Simulation summary

| Compound | Symmetry | Theory | Result |
|---|---|---|---|
| potassium indium selenide KInSe2 | I4/mcm, no. 140 | r2SCAN | ρ_calc 4.49 g cm⁻³; signed distance to the hull of all other phases (positive above) -76 meV per atom; cohesion energy 3.19 eV/atom |
| silver hafnium titanium selenide AgHfTi2Se6 | P-31m, no. 162 | r2SCAN | ρ_calc 6.21 g cm⁻³; signed distance to the hull of all other phases (positive above) 33 meV per atom; cohesion energy 4.59 eV/atom; N(EF) 0.41 per eV per atom |
| RhBO3 | P2_1/m, no. 11 | r2SCAN | ρ_calc 5.51 g cm⁻³; signed distance to the hull of all other phases (positive above) 218 meV per atom; cohesion energy 5.57 eV/atom |
| CsVTeO5 | P21/c | r2SCAN+rVV10 | ρ_calc 4.60 g cm⁻³; signed distance to the hull of all other phases (positive above) 28 meV per atom; cohesion energy 4.82 eV/atom |
| cesium copper molybdenum oxide CsCuMo2O8 | P-3, no. 147 | r2SCAN+U | ρ_calc 4.12 g cm⁻³; signed distance to the hull of all other phases (positive above) 43 meV per atom |
| calcium dysprosium scandium oxide CaDyScO4 | Pnma, no. 62 | r2SCAN | ρ_calc 5.83 g cm⁻³; signed distance to the hull of all other phases (positive above) 32 meV per atom |
| chalcopyrite MgGeSb2 | - | r2SCAN+rVV10 | ρ_calc 4.55 g cm⁻³; signed distance to the hull of all other phases (positive above) 94 meV per atom; cohesion energy 2.98 eV/atom |
| WFeAs4 | P21/c | LDA | ρ_calc 9.17 g cm⁻³; signed distance to the hull of all other phases (positive above) 195 meV per atom; N(EF) 0.66 per eV per atom |
| titanium tungsten cobalt oxide Ti3WCo2O | Fd-3m, no. 227 | r2SCAN | ρ_calc 8.57 g cm⁻³; cohesion energy 5.87 eV/atom; N(EF) 0.563 per eV per atom |
| Rh-Ir-Pt compound RhIrPt | P4/nmm, no. 129 | r2SCAN | ρ_calc 18.85 g cm⁻³; signed distance to the hull of all other phases (positive above) 3 meV per atom; cohesion energy 6.11 eV/atom; N(EF) 1.22 per eV per atom |
| Pt-Ga-Al compound Pt2Ga2Al | P-4c2, no. 116 | r2SCAN+rVV10 | ρ_calc 11.57 g cm⁻³; signed distance to the hull of all other phases (positive above) 169 meV per atom; cohesion energy 5.05 eV/atom; N(EF) 0.33 per eV per atom |
| GeSi2 | P-6m2, no. 187 | r2SCAN | ρ_calc 3.40 g cm⁻³; signed distance to the hull of all other phases (positive above) 25 meV per atom; cohesion energy 4.38 eV/atom |